DFT results

- sodium vanadium aluminum oxide (Na$_2$VAlO$_4$) (#12), no spin: LDA (remark: doubtful: it includes the strain energy of another functional's geometry) ΔE with respect to the FM-initialized state 237.1 meV per V atom
- calcium beryllium arsenide (CaBe$_2$As$_2$) (#164), -2% uniaxial strain along [0001]: HSE06@PBE calculated bandgap 1.33 eV
- intermetallic RuNiGa$_2$ (#123): LDA volume 12.4 Å3/atom
- SbSI (#11), -0.5% uniaxial strain along [100]: PBE+D3(BJ) distance from iodine to the furthest atom in its first coordination sphere 3.383 Å, mean ε$_{trans}$ 0.121 %
- BaSrTi2O6 (P4/mmm): LDA volume 11.9 Å3/atom
- Ga$_2$AlPAs$_2$ (#119), -3.6% biaxial strain in the (100) plane: LDA electron effective mass 0.33 m0
- MoSTe, atomically thin sheet: PBE calculated bandgap 1.01 eV
- SiGe (P3m1), at 3 GPa: PBE volume 21.3 Å3/atom
- Sn$_2$SSe (#25), -0.5% uniaxial strain along [010]: LDA+SOC (remark: doubtful: so small a gap may close between the k-points) calculated bandgap 0.02 eV
- HgV$_2$P$_4$O$_{14}$ (#2): PBE ΔE$_f$ -2.08 eV atom⁻¹
- Cr$_4$Sn$_2$O$_9$F$_2$ (#12): r2SCAN magnetization M 0.47 μB/atom
- PbSrZr2O6 (Amm2): MACE-MPA-0 (machine-learned potential) ΔE$_f$ -2.97 eV atom⁻¹
- hcp Y (P63/mmc): r2SCAN lattice parameter a 3.685 Å, length of lattice vector c 5.703 Å, density 4.403 g/cm^3, mean nearest-neighbour distance 3.558 Å, distance from yttrium to the closest atom in its first coordination shell 3.558 Å, distance from yttrium to the furthest atom in its first coordination sphere 3.685 Å; vs experiment: a = 3.648, c = 5.732 Å (α, 298 K), density 4.5 g/cm³ (α, 300 K)
- gallium aluminum phosphide (GaAlP$_2$) (#156): LDA Debye temperature Θ$_D$ from the average sound velocity 480.2 K
- CdCoF4 (P4/mmm): MACE-MPA-0 (machine-learned potential) volume 12.3 Å3/atom
- silver tantalum niobium oxide (Ag$_2$TaNbO$_6$) (#15): MACE-MPA-0 (machine-learned potential) lowest optical phonon frequency at Γ (imaginary shown as negative) -32.84 cm⁻¹